Computed values

According to r²SCAN on r²SCAN+rVV10 geometries, a surface Ru atom (bonded to H, O and 9 Ru, and to B of the adsorbate; 1.0 Å below the adsorbate-free surface's top heavy atom; one of 2 alike) beside reacted B2H6 (split into B2H5 (on Ru) and H (on Ru)) on (2×2)-O/Ru(0001) (0.25 ML, hcp hollow) (surface coverage 0.99 nm⁻²) (remark: other products may be lower) has an initial-state Bader charge of Ru (no core hole) of 0.27 e and a Bader charge on core-ionised Ru, counting the hole's positive charge of -0.05 e.
At the r²SCAN on r²SCAN+rVV10 geometries level, a surface Ru atom (bonded to 6 Al and 4 Ru, and to 3 C of the adsorbate; 0.3 Å above the adsorbate-free surface's top heavy atom) beside reacted thiophene (rearranged) on clean RuAl(110) (surface coverage 1.00 nm⁻²) (remark: other products may be lower) shows an initial-state Bader charge of Ru (no core hole) of -0.98 e and a Bader charge on core-ionised Ru, counting the hole's positive charge of -0.96 e.